{"compound": "orthorhombic ordered Sn0.1875Si0.1875Ge0.625", "space_group": "Imm2", "method": "LDA", "remark": "doubtful: it includes the strain energy of another functional's geometry", "E_mix (ref. Sn3Ge5 and Si3Ge5, both Amm2) [meV per atom]": 14.31}
{"compound": "Mg4Cd2P2I5Cl", "space_group": "I4/mmm", "method": "PBE", "remark": "doubtful: the cell and its end members may not have kept one structure", "E_mix (ref. Mg2CdPCl3 and Mg2CdPI3, both P4/mmm) [meV per atom]": 23.61}